{"formula": "monoclinic CuO4S", "sg": "P21/m", "case": "two-dimensional (2D) nanosheet, 2-layer stack", "xc": "HSE06+D3(BJ)", "remark": "not the ground state", "net spin moment [μB per atom]": 0.17}
{"formula": "IrCo", "sg": "I41/amd", "case": "(001) surface, 3.7 Å film", "xc": "PBEsol+SOC", "remark": "doubtful", "net spin moment [μB per atom]": 0.72}
{"formula": "trigonal Co3Ni2Pd(11-20)", "sg": "P3m1", "case": "d_slab = 3.8 Å", "xc": "SOGGA", "net spin moment [μB per atom]": 1.25}
{"formula": "cubic Au2MnZn(110)", "sg": "Fm-3m", "case": "d_slab = 8.9 Å", "xc": "DFT (PBEsol)", "net spin moment [μB per atom]": 1.04}
{"formula": "cubic CrMnSiV(110)", "sg": "F-43m", "case": "d_slab = 4.0 Å", "xc": "DFT (PBEsol)", "remark": "doubtful", "net spin moment [μB per atom]": 0.64}
{"formula": "CrIrNi", "case": "(010)-oriented film, thickness t ≈ 8 Å (ordered-cell indices), Mn substitution at the outermost Cr sites", "xc": "DFT (PBEsol)", "remark": "doubtful", "net spin moment [μB per atom]": 0.26}
{"formula": "Co3In2O8", "sg": "C2/m", "xc": "HISS", "net spin moment [μB per atom]": 0.08}
{"formula": "CoCuRu", "case": "(10-10)-oriented film, with a thickness of about 9 Å", "xc": "DFT (PBEsol)", "net spin moment [μB per atom]": 0.60}
{"formula": "cubic GeMn2Ta(110)", "sg": "Fm-3m", "case": "d_slab = 10.4 Å", "xc": "r2SCAN+rVV10", "net spin moment [μB per atom]": 1.36}
{"formula": "monoclinic Li3Ni2O6Sb", "sg": "C2/m", "xc": "DFT (r2SCAN)", "net spin moment [μB per atom]": 0.33}
{"formula": "rhombohedral AuCMn2(11-20)", "sg": "R-3m", "case": "d_slab = 4.3 Å", "xc": "DFT (r2SCAN)", "net spin moment [μB per atom]": 1.74}
{"formula": "monoclinic F2H2OV2", "sg": "C2/c", "xc": "DFT (r2SCAN)", "net spin moment [μB per atom]": 0.57}